First-principles data

Calculations on TiRuAl<sub>4</sub> (Amm2, No. 38) with DFT (PBEsol) yield an atomic volume of 14.8 Å3/atom.
With PET-OMat-S (machine-learned potential), we obtain for KLaSe<sub>2</sub> (R-3m, No. 166) a lowest zone-center optical phonon frequency (negative if imaginary) of 84.96 cm-1.